Sr2MnO3 [C2/c] | HSEsol (remark: not the ground state) | magnetic moment 0.83 μB/atom
TiRh4Al5 [P4/mmm] | MS-B86bl | density of states within about 0.2 eV of the Fermi level 0.330 states/eV per atom
triclinic Hf4NbVSe6Te6 [P1, No. 1] | rVV10 | density 6.994 g/cm³ | mean distance to the nearest neighbour 2.707 Å | lattice constant a 7.589 Å | lattice constant b 7.618 Å | lattice constant c 10.11 Å | mean distance from the V site to its 6 nearest neighbours 2.718 Å
1T-niobium disulphide, +2% [11-20] uniaxial strain | r2SCAN+D3(BJ) | density of states within about 0.2 eV of the Fermi level 0.618 states/eV per atom | mean Fermi velocity 4.455 10⁵ m/s | energy relative to the unstrained cell 3.333 meV/atom | uniaxial stress, positive in tension 2.882 GPa